Calculated properties

r²SCAN predicts that orthorhombic AlPtSc$_2$ (Pmm2) has an average Bader charge of Sc of 1.50 e, an average Bader charge of Pt of -2.38 e and an average Bader charge of Al of -0.63 e.